| formula | symmetry | case | functional | remark | substitution energy [eV] |
|---|---|---|---|---|---|
| ordered Ba0.5Sr0.5Hf0.5Ti0.5O3 | I-4 | Sb at the Ti position, 1 in 4 | MACE-MPA-0 (machine-learned potential) | - | 5.18 |
| CdHgZn2S4 | P3m1 | Al substituting for Zn (site 2 of 2), 1 in 8 | r2SCAN+rVV10 | doubtful: it includes the strain energy of another functional's geometry | 0.55 |
| MoP2 | P63/mmc | vanadium at the Mo position, 1 in 8 | DFT (PBEsol) | doubtful: it includes the strain energy of another functional's geometry | 0.05 |
| BaZrO3 | I4/mcm | N substituting for O (site 1 of 2), 1 in 18 | DFT (PBEsol) | - | 5.47 |
| In2Ga3AsN4 | P1 | Sn at the Ga position (site 1 of 3), 1 in 9 | r2SCAN meta-GGA | doubtful: it includes the strain energy of another functional's geometry | 1.90 |
| ordered Ge1.5Si1.5N4 | Pm | Al at the Ge position (site 2 of 3), 1 in 6 | DFT (PBEsol) | - | -0.93 |
| ordered Sb2S1.5Se1.5 | Pmc21 | As at the Se position (5-fold site), 1 in 12 | MACE-MPA-0+D3(BJ) (machine-learned potential) | - | 1.09 |
| ordered Ga0.5Al2.5N2As | P3m1 | Si at the N position (site 1 of 4), 1 in 16 | MACE-MPA-0 (machine-learned potential) | - | 5.34 |
| Rb3TaO8 | I-42m | F at the O position (site 1 of 2), 1 in 16 | DFT-LDA | - | -1.90 |
| Mn3Sn | P63/mmc | Pb at the Sn position, 1 in 6 | vdW-DF2 | doubtful: it includes the strain energy of another functional's geometry | 1.14 |
| ordered Ge0.5Si0.5O2 | P21212 | Bi at the Ge position, 1 in 4 | DFT-LDA | doubtful: it includes the strain energy of another functional's geometry | 5.03 |
| SiGe2N4 | I-42d | Ga at the Ge position, 1 in 8 | SevenNet-l3i5+D3(BJ) (machine-learned potential) | - | 0.38 |
| cubic SrTiO3 | Pm-3m | Ga substituting for Ti, 1 in 8 | DFT (PBEsol) | doubtful: it includes the strain energy of another functional's geometry | 5.66 |
| rock-salt VC | - | Ti at the vanadium position, 1 in 16 | DFT (PBEsol) | - | -0.78 |
| Al2NP | R-3m | S at the P position, 1 in 7 | PBE+D3(BJ) | doubtful: it includes the strain energy of another functional's geometry | -0.83 |
| In6P5As | C222 | Ga at the In position (next to 1 As and 3 P), 1 in 12 | DFT (PBEsol) | doubtful: it includes the strain energy of another functional's geometry | -0.22 |
| Li5Al4 | P-3m1 | Zn substituting for Al (next to 4 Al and 10 Li), 1 in 16 | DFT (PBE) | doubtful: it includes the strain energy of another functional's geometry | -0.06 |
| HfSiN2O | P21 | Bi at the Si position, 1 in 6 | r2SCAN+D3(BJ) | doubtful: it includes the strain energy of another functional's geometry | 7.06 |
| WSSe | - | Cl at the S position in a sheet, 1 in 12 | DFT (PBE) | doubtful: it includes the strain energy of another functional's geometry | 1.75 |
| InSb | Cmcm | Cd substituting for In (next to 6 Sb), 1 in 12 | r2SCAN+SOC | doubtful: it includes the strain energy of another functional's geometry | 0.16 |
| Ba2YCu3O8 | P4/mmm | Cs at the Ba position, 1 in 4 | SevenNet-0 (machine-learned potential) | - | 5.19 |
| MoRu2Al | Fm-3m | Si at the Al position, 1 in 8 | AM05 | doubtful: it includes the strain energy of another functional's geometry | 0.22 |
| PtPdTe4 | P-3m1 | Br at the Te position (next to 3 Pt), 1 in 16 | r2SCAN meta-GGA | doubtful: it includes the strain energy of another functional's geometry | 0.39 |
| TaSnSe4 | P-3m1 | Sb substituting for Ta, 1 in 4 | PBE+D3(BJ) | - | 1.29 |